DFT results

According to LAK + Boltzmann transport with a constant mean free path, skutterudite Ru4LaP12 (r2SCAN-relaxed structure) (remark: the same calculation in r2SCAN missed its lab check) has a Hall carrier density at 295 K from the absolute value of the average Hall coefficient of 42.8 ×10²² cm⁻³ and a Hall-effect mobility at 295 K per nm of carrier mean free path of 0.0278 cm²/(V s).
According to HSE06 + Boltzmann transport with a constant mean free path, Ga2NiSc [Cmcm, No. 63] (at the r2SCAN equilibrium geometry, lattice constants ordered a < c < b) (remark: the same calculation in r2SCAN missed its lab check) has a Hall carrier density at 295 K from the absolute value of the average Hall coefficient of 1.72 ×10²² cm⁻³ and a Hall-effect mobility at 295 K per nm of carrier mean free path of 2.39 cm²/(V s).
According to PBEsol + Boltzmann transport with a constant mean free path, NiSrGe2 [Cmcm, No. 63] (r2SCAN cell and atomic positions, with b > a > c) (remark: the same calculation in r2SCAN missed its lab check; so anisotropic that a polycrystal's value can lie far from the mean) has a Hall carrier density at 295 K from the absolute value of the average Hall coefficient of 5.13 ×10²² cm⁻³ and a Hall-effect mobility at 295 K per nm of carrier mean free path of 0.910 cm²/(V s).
According to LAK + Boltzmann transport with a constant mean free path, orthorhombic Y3Ge5 (at the r2SCAN equilibrium geometry, lattice constants ordered a < c < b) (remark: the same calculation in r2SCAN missed its lab check; so anisotropic that a polycrystal's value can lie far from the mean) has a Hall carrier density at 295 K from the absolute value of the average Hall coefficient of 1.02 ×10²² cm⁻³ and a Hall-effect mobility at 295 K per nm of carrier mean free path of 2.02 cm²/(V s).
According to r2SCAN + spin-orbit coupling + Boltzmann transport with a constant mean free path, La2C3 [I-43d] (r2SCAN structure) (remark: the same calculation in r2SCAN missed its lab check) has a Hall carrier density at 295 K from the absolute value of the average Hall coefficient of 2.11 ×10²² cm⁻³ and a Hall-effect mobility at 295 K per nm of carrier mean free path of 0.580 cm²/(V s).
According to PBEsol + Boltzmann transport with a constant mean free path, CdTi2C MAX phase (r2SCAN-relaxed structure) (remark: the same calculation in r2SCAN missed its lab check; so anisotropic that a polycrystal's value can lie far from the mean) has a Hall carrier density at 295 K from the absolute value of the average Hall coefficient of 1.86 ×10²² cm⁻³ and a Hall-effect mobility at 295 K per nm of carrier mean free path of 2.41 cm²/(V s).
According to r2SCAN + spin-orbit coupling + Boltzmann transport with a constant mean free path, GaNiLu [Pnma, No. 62] (structure optimized with r2SCAN, axes chosen so that c > a > b) (remark: the same calculation in r2SCAN missed its lab check; so anisotropic that a polycrystal's value can lie far from the mean) has a Hall carrier density at 295 K from the absolute value of the average Hall coefficient of 3.20 ×10²² cm⁻³ and a Hall-effect mobility at 295 K per nm of carrier mean free path of 1.31 cm²/(V s).
At the PBEsol + Boltzmann transport with a constant mean free path level, TaMo2B2 [P4/mbm] (r2SCAN structure) (remark: the same calculation in r2SCAN missed its lab check) shows a Hall carrier density at 295 K from the absolute value of the average Hall coefficient of 3.45 ×10²² cm⁻³ and a Hall-effect mobility at 295 K per nm of carrier mean free path of 1.80 cm²/(V s).